First-principles data

Q: What does PET-OMat-S (machine-learned potential) give for trigonal FePtNi (space group P3m1, no. 156)?
A: The lowest q = 0 optical phonon frequency ν_opt (minus sign if imaginary) is 85.28 cm⁻¹.

Q: What does MACE-MPA-0+D3(BJ) (machine-learned potential) give for Lu2InGaO6 (space group P-3m1)?
A: The lowest q = 0 optical phonon frequency ν_opt (minus sign if imaginary) is -124.0 cm⁻¹.

Task: estimate the vdW-DF-C09 result for cuprite Cu2O.
Answer: lowest q = 0 optical phonon frequency ν_opt (minus sign if imaginary) 77.87 cm⁻¹

Q: What does MACE-MPA-0 (machine-learned potential) give for orthorhombic TaVWC3 (space group Imm2, no. 44)?
A: The lowest q = 0 optical phonon frequency ν_opt (minus sign if imaginary) is 79.44 cm⁻¹.

Q: What does DFT-PBE give for trigonal Ag2CeAs2 (space group P-3m1, no. 164) (-1% biaxial strain in the (10-10) plane)?
A: The lowest q = 0 optical phonon frequency ν_opt (minus sign if imaginary) is 69.40 cm⁻¹.

Task: estimate the DFT-PBEsol result for a two-dimensional crystal of ordered GaTe0.5Se0.5.
Answer: lowest q = 0 optical phonon frequency ν_opt (minus sign if imaginary) 47.90 cm⁻¹

Task: estimate the DFT-PBE result for orthorhombic TiW (space group Cmmm, no. 65) (+3% biaxial strain in the (010) plane).
Answer: lowest q = 0 optical phonon frequency ν_opt (minus sign if imaginary) 137.3 cm⁻¹

Task: estimate the DFT-PBE result for orthorhombic K2PbAs2 (space group Ibam, no. 72).
Answer: lowest q = 0 optical phonon frequency ν_opt (minus sign if imaginary) 26.17 cm⁻¹

Task: estimate the DFT-PBE result for rhombohedral Sb (space group R-3m) (+3.6% biaxial strain in the (0001) plane).
Answer: lowest q = 0 optical phonon frequency ν_opt (minus sign if imaginary) 71.36 cm⁻¹

Task: estimate the PET-OMat-S (machine-learned potential) result for hexagonal ordered Sn0.5Ge0.5 (space group P6_3mc, no. 186).
Answer: lowest q = 0 optical phonon frequency ν_opt (minus sign if imaginary) 28.79 cm⁻¹

Q: What does SevenNet-0+D3(BJ) (machine-learned potential) give for orthorhombic LiLa4AgO8 (space group Cmmm, no. 65)?
A: The lowest q = 0 optical phonon frequency ν_opt (minus sign if imaginary) is -129.7 cm⁻¹.

Task: estimate the PET-OMAD-S (machine-learned potential) result for ScAlP2 (space group R-3m).
Answer: lowest q = 0 optical phonon frequency ν_opt (minus sign if imaginary) 179.4 cm⁻¹